Simulation summary

r2SCAN run on monoclinic zirconia, Hf at the Zr position next to an O self-interstitial, in the q = -2 charge state finished: Bader charge of one Zr atom 2.3 Å from the defect center = 2.63 e, Bader charge of one O atom 2.9 Å from the defect center = -1.29 e, Bader charge of one O atom 3.1 Å from the defect center = -1.27 e, Bader charge of one O atom 3.2 Å from the defect center = -1.36 e, Bader charge of one O atom 3.3 Å from the defect center = -1.35 e, Bader charge of one O atom 3.5 Å from the defect center = -1.36 e
r2SCAN run on substitutional Zr on the Ta site in amorphous TaC, site average (remark: a learned potential made the glass) finished: Bader partial charge of zirconium = 1.71 e, Bader region volume of the Zr atom = 12.8 Å3, on-site magnetic moment of Zr = 0 μ_B, distance between Zr and the closest atom = 2.26 angstrom
r2SCAN run on substitutional Zr on the Ti site in amorphous Ti35Al15N50, site average (remark: a learned potential made the glass) finished: Bader partial charge of zirconium = 2.00 e, Bader region volume of the Zr atom = 12.8 Å3, on-site magnetic moment of Zr = 0 μ_B, distance between Zr and the closest atom = 2.10 angstrom
r2SCAN on r2SCAN+rVV10 geometries run on (001)-oriented anatase TiO2 after surface hydroxylation (4.7 × 10¹⁴ terminal OH groups/cm²), Zr atom (in C6H18N3Zr; bonded to 3 N, and to 3 O of the surface) of the adsorbed product of the step O-H* + Zr(NMe2)4 → O-Zr(NMe2)3* + HNMe2, coverage 0.78 × 10¹⁴ cm⁻² (remark: the real surface's full reconstruction is left out; the product may have lower forms) finished: ground-state Bader charge of Zr = 2.49 e, Bader charge of Zr with the core hole (hole charge included) = 2.45 e, core-hole-induced increase in the adsorbate's Bader electron count (overestimates CT) = 0.50
r2SCAN run on dinickel silicide [No. 62], vacancy-mediated migration of Zr, Ni-substitutional, in a pair with V_Ni, axes chosen so that c > a > b finished: Bader charge on Zr at the saddle point = 1.51 e, magnetic moment of Zr at the transition state = 0 μ_B, relaxation volume ΔV_rel at the transition state = 14.1 Å3, d_min(Zr-Si) at the TS = 2.55 angstrom, d_min(Zr-Ni) at the TS = 2.57 angstrom
r2SCAN run on Zr_i in amorphous HfO2, q = +1, average of the lowest-energy sites of the cells (remark: a learned potential made the glass; charge or spin leaves the guest in some cells) finished: Bader partial charge of zirconium = 2.10 e, total magnetic moment = 1 μ_B
r2SCAN on r2SCAN+rVV10 geometries run on OH-terminated MgO(111) with a bridging OH density of 13.1 nm⁻², Zr atom (bonded to 4 Cl, and to 3 O of the surface) of intact adsorbed ZrCl4, coverage 1.09 × 10¹⁴ cm⁻² finished: ground-state Bader charge of Zr = 2.50 e, Bader charge of Zr with the core hole (hole charge included) = 2.42 e, core-hole-induced increase in the adsorbate's Bader electron count (overestimates CT) = 0.37
r2SCAN on r2SCAN+rVV10 geometries run on amorphous InGaZnO4 with 6.9 OH groups/nm², Zr atom (in Cl2Zr; bonded to 2 Cl, and to 3 O of the surface) of the adsorbed product of the step O-H* + O-ZrCl3* → (O)2ZrCl2* + HCl (earlier: ZrCl4 binds at O-H and loses Cl as HCl), coverage 0.86 × 10¹⁴ cm⁻² (remark: one small patch, and a learned potential made the glass; the surface is metastable, as it has a lower form; the product may have lower forms) finished: ground-state Bader charge of Zr = 2.47 e, Bader charge of Zr with the core hole (hole charge included) = 2.48 e, core-hole-induced increase in the adsorbate's Bader electron count (overestimates CT) = 0.64
r2SCAN run on HZO [No. 7], F at the O position next to Y at the Hf position, polar orthorhombic phase, Hf and Zr in alternate (001) planes, charge -2, on the O site with 2 Zr at 2.04 to 2.16 Å and 1 Hf at 2.13 Å, atom: Zr with 6 O at 2.09 to 2.53 Å and 1 F at 2.18 Å, 2.2 Å from the defect finished: ground-state Bader charge of Zr = 2.20 e, shift in the QTAIM atomic charge of Zr from its value in the defect-free crystal = -0.47 e
r2SCAN run on Ti2CN [No. 141], vacancy-mediated migration of Zr, alloy with ordered site occupancy, diffusing atom at a Ti lattice site, forming a pair with a missing Ti atom finished: Bader charge on Zr at the saddle point = 2.06 e, magnetic moment of Zr at the transition state = 0 μ_B, relaxation volume ΔV_rel at the transition state = 11.0 Å3, d_min(Zr-N) at the TS = 2.18 angstrom, d_min(Zr-C) at the TS = 2.19 angstrom
r2SCAN on r2SCAN+rVV10 geometries run on HfO2(-111) (monoclinic, fluorinated, F coverage 18.3 nm⁻²), Zr atom (bonded to 4 Cl, and to 3 F of the surface) of intact adsorbed ZrCl4, coverage 0.76 × 10¹⁴ cm⁻² (remark: the surface is metastable, as it has a lower form; partly dissociated, with a bond stretched by over 18%) finished: ground-state Bader charge of Zr = 2.45 e, Bader charge of Zr with the core hole (hole charge included) = 2.42 e, core-hole-induced increase in the adsorbate's Bader electron count (overestimates CT) = 0.18
r2SCAN+rVV10 run on one Zr atom on free-standing 1H-MoS2 single layer with one column of S (upper and lower) substituted by O, at its adsorption site finished: Bader partial charge of zirconium = 1.66 e, atomic moment of zirconium by Hirshfeld analysis = 0.66 μ_B, total magnetic moment = 2 μ_B, d_min(Zr–O) = 1.90 angstrom, d_min(Zr–S) = 2.51 angstrom, d_min(Zr–Mo) = 2.69 angstrom
r2SCAN run on hafnium carbide [No. 225], vacancy-mediated migration of Zr, occupying the Hf lattice site, associated with a missing Hf atom finished: QTAIM charge of Zr in the ground-state configuration = 1.87 e, local magnetic moment on Zr in the most stable configuration = 0 μ_B, ground-state relaxation volume = 3.0 Å3, shortest Zr-C distance in the lowest-energy state = 2.20 angstrom